PBEsol+DMFT gives Be substituting for Fe in L12 Fe3Ga (Pm-3m) (16.7% Be) a highest long-lived on-site d-electron moment in the paramagnetic (PM) phase of 1.665 μ_B and a maximum instantaneous local moment of a d shell of 2.238 μ_B.
optB88-vdW gives the lanthanum palladium antimonide LaPdSb2 (P4/nmm) (remark: doubtful: it includes the strain energy of another functional's geometry) a heat of formation of -0.79 eV atom⁻¹.
r2SCAN gives the (11-20) surface plane of TiWSiC3 (P3m1) (film 4.7 angstroms in thickness) a mean distance to the closest neighbouring atom of 1.893 Å, a geometric slab thickness excluding atomic radii of 3.342 Å and a minimum distance between any two atoms of 1.783 Å.
PBEsol predicts that TaPd5Zn4 (P4/mmm) has a D(E) averaged from about 0.2 eV below to about 0.2 eV above E_F of 0.324 states/eV per atom, a Voigt–Reuss–Hill shear modulus of 71.85 GPa, a Young's modulus E in the Hill approximation of 189.9 GPa, an elastic constant C11 of 293.9 GPa, an elastic constant C12 of 96.67 GPa and an elastic constant C13 of 151.7 GPa.
HISS+SOC predicts that the (010) surface plane of ordered Hg0.75Zn0.25S (Cm) (film 8.1 angstroms in thickness) (remark: doubtful: it includes the strain energy of another functional's geometry) has a surface energy per unit area of 0.27 J/m².
PBEsol predicts that PdCrWMoN (Pmmm) has a D(E) averaged from about 0.4 eV below to about 0.4 eV above E_F of 0.943 states/eV per atom and an excess enthalpy over a mechanical mixture of P4/mmm Mo2CrPdN and P4/mmm W2CrPdN of -3.912 meV per atom.
r2SCAN gives the (11-20) surface plane of lanthanum palladium silver germanide La2PdAgGe2 (P-6m2) (film 8.8 angstroms in thickness) a work function φ of 3.86 eV.
r²SCAN+D3(BJ) predicts that a V_Se⁰ center (next to 1 Hf and 2 Sn) in Sn3HfS5Se3 (Pm) (supercell size: 36 atoms) has an average outward movement of the atoms coordinating the defect site of 0.149 Å and a largest displacement of a host atom of 0.327 Å.
PBEsol predicts that a Mn_Cu center in intermetallic AuCu3 (P6_3/mmc) (1 of 18 replaced) (remark: doubtful) has a D(E) averaged from about 0.4 eV below to about 0.4 eV above E_F of 0.355 states/eV per atom.
TASK predicts that the (110) surface plane of rhodium iridium telluride RhIr2Te6 (C2/m) (film 7.9 angstroms in thickness) has a D(E) averaged from about 0.2 eV below to about 0.2 eV above E_F of 0.552 states/eV per atom.
MS-PBEl predicts that a V_Sb⁰ center (site 5 of 8) in ordered In0.625Al0.375Sb (Pm) (32-atom cell, μ_i = μ_i(pure element)) (remark: doubtful: it includes the strain energy of another functional's geometry) has an energy of formation of 2.26 eV.
r2SCAN predicts that Cd substituting for Ag in La3Pt7Ag2 (C2/m) (1 in 6) has an a-axis lattice constant of 9.597 Å, a lattice constant b of 5.540 Å, a unit-cell parameter c of 9.501 Å, a mean dopant–neighbour distance over the 6 closest atoms of 2.810 Å and a change in cell volume per atom of 0.424 %.
r2SCAN predicts that a Hf_i⁰ center in hafnium palladium bismuth antimonide Hf3Pd4Bi2Sb2 (Fmm2) (supercell size: 33 atoms) has a calculated largest gap near E_F of 0.393 eV and a calculated gap between the highest occupied and lowest unoccupied levels of 0.000 eV.
HSE06 gives the (11-20) surface plane of Zn4Rh2GeSi (P-6m2) (film 10.2 angstroms in thickness) a calculated electronic band gap of 0.00 eV.
PBEsol predicts that the (110) surface plane of intermetallic Ti2CrCo (Fm-3m) (film 6.3 angstroms in thickness) has a magnetic moment of 0.44 μ_B/atom.
r²SCAN+SOC predicts that the (010) surface plane of intermetallic ScZrGa4 (Imm2) (film 6.6 angstroms in thickness) (remark: doubtful: it includes the strain energy of another functional's geometry) has a surface energy per unit area of 1.57 J/m².